Simulation summary

crystal, symmetry, system, method, remark, result
BaSrMg4, F-43m, "neutral Ba vacancy, 24-atom cell, from the pure elements", rMS-RPBEl, doubtful: it includes the strain energy of another functional's geometry, defect formation energy 1.68 eV
AlPd5Y, P4/mmm, -, DFT-HSE06, -, density of states within about 0.4 eV of the Fermi level 0.235 states/eV per atom
Ga6InP7, R3m, -, DFT-HSE06, -, calculated widest gap near the Fermi level 1.989 eV; calculated gap between filled and empty levels 1.989 eV
Y2CS, R-3m, "point defect N_{C}, on 1 of 7 sublattice sites", DFT-r2SCAN, -, substitution energy -2.64 eV
Ni3Co6MoTi2, R3m, "neutral point defect Ni_{Co} (next to 6 Co, 1 Mo, 2 Ni and 3 Ti), supercell size: 36 atoms", DFT-r2SCAN, "doubtful: the cells may be in different spin or electronic states, so their differences needn't come from the stated change", density of states within about 0.4 eV of the Fermi level 0.569 states/eV per atom; net spin moment of the cell 10.31 μB
Pt3RhNb, -, "(001) film, approximately 8 Å in thickness, {110}-oriented in the parent tetragonal frame, tantalum in place of the outermost niobium", DFT-HSE06, -, density of states within about 0.2 eV of the Fermi level 0.504 states/eV per atom
BiNbZr2, P4/mmm, -, MACE-MPA-0 (machine-learned potential), -, shear modulus (Hill average) 38.41 GPa; Young's modulus (Hill average) 99.73 GPa; elastic constant C11 146.5 GPa; elastic constant C12 78.04 GPa; elastic constant C13 56.18 GPa; elastic constant C33 95.55 GPa
InGa5P2As4, Pm, -, DFT-r2SCAN, -, energy of formation -0.44 eV per atom
Ca2Pd4Ga3Sb, P-4m2, "neutral Ca-on-Pd antisite (site 1 of 3), 30-atom cell, from the pure elements", DFT-PBEsol, -, defect formation energy 1.79 eV
AlAg4Au5, P4/mmm, -, DFT-HSE06, -, calculated band gap 0.00 eV
AuRb2Cs3Sb2, R-3m, -, BEEF-vdW, -, mean electron mass 0.19 electron masses
Ba3LaAg4, P4/mmm, -, DFT-PBEsol, without LO-TO splitting, top optical phonon 106 cm⁻¹
Al2Fe8Si, C2/m, "(100) surface, 15.0 Å thick", N12, -, density of states within about 0.2 eV of the Fermi level 1.118 states/eV per atom; spin polarisation near the Fermi level -5.13 %; largest spin moment on one atom 2.405 μB
Ir3Ba2O8, C2/m, "(110) surface, 5.6 Å thick", DFT-PBEsol, -, work function 3.29 eV
Hg3CdTe4, R3m, "(11-20) surface, 4.6 Å thick", DFT (LDA), -, ionization potential 5.34 eV
Ga3ZnRh4La2, P-4m2, "point defect Ni_{Zn}, on 1 of 4 sublattice sites", DFT-r2SCAN, -, substitution energy 0.95 eV
CuPt6Fe, P4/mmm, "point defect Zn_{Cu}, on 1 of 4 sublattice sites", SOGGA, -, density of states within about 0.4 eV of the Fermi level 0.862 states/eV per atom; spin polarisation near the Fermi level -8.94 %; net spin moment of the cell 16.32 μB; largest spin moment on one atom 3.190 μB
Ca5Se4Te, I4/m, -, PBEsol+D3, doubtful, mean electron mass 0.37 electron masses
Au3Rb2CsSbAs, R3m, -, DFT-PBEsol, -, energy of formation -0.45 eV per atom
alpha-MoB2, -, "neutral point defect V_{B}, 24-atom simulation cell, Mo-rich chemical potentials", AM05, doubtful: it includes the strain energy of another functional's geometry, defect formation energy -0.48 eV
CaPtGa, P-6m2, -, PET-MAD-S 1.6 (machine-learned potential), without LO-TO splitting, top optical phonon 219 cm⁻¹
VWNb3C5, R3m, "neutral point defect v_{Nb} (site 2 of 3), supercell size: 40 atoms", DFT-HSE06, -, density of states within about 0.4 eV of the Fermi level 0.308 states/eV per atom
RuNb3, Cmcm, -, SevenNet-0 (machine-learned potential), -, volume 17.2 Å³ per atom
ferroelectric NbLiO3, R3c, "neutral point defect F_{i}, supercell size: 40 atoms", evGW@r²SCAN, -, calculated gap between filled and empty levels 3.392 eV
BiTaNa2O6, R3, "point defect Hg_{Na} (site 2 of 2), on 1 of 8 sublattice sites", DFT-PBEsol, -, substitution energy 2.86 eV
AlGaPSb, Pm, "point defect Zn_{Al} (site 1 of 3), on 1 of 12 sublattice sites", DFT-HSE06, -, calculated widest gap near the Fermi level 0.553 eV; calculated gap between filled and empty levels 0.000 eV
Cu6Ni, C2/m, -, MACE-MPA-0 (machine-learned potential), -, shear modulus (Hill average) 51.55 GPa; Young's modulus (Hill average) 137.5 GPa; Poisson's ratio (Hill average) 0.334; longitudinal speed of sound in a polycrystal 4.844 km/s; transverse speed of sound in a polycrystal 2.419 km/s; elastic Debye temperature 354.4 K
Au2Ag8In, C2/m, -, PET-OMat-S (machine-learned potential), -, volume 18.2 Å³ per atom
GaZn3Nb2, R-3m, "neutral point defect Ga_{Nb}, supercell size: 24 atoms", DFT-HSE06, -, density of states within about 0.4 eV of the Fermi level 0.333 states/eV per atom
ZrO2, P42/nmc, "point defect Rh_{Zr}, on 1 of 16 sublattice sites", DFT-HSE06, -, lattice constant a 3.588 Å; lattice constant c 5.222 Å; mean distance from the doped site to its 4 nearest neighbours 1.969 Å; change in volume per atom 0.361 %
SrTe2, I4/mcm, "(100) surface, 6.9 Å thick", DFT-r2SCAN, -, calculated smallest direct gap 1.568 eV
Mn3B2, P4/mbm, "(101) surface, 7.7 Å thick", DFT-HSE06, doubtful: it includes the strain energy of another functional's geometry, surface energy 2.39 J/m²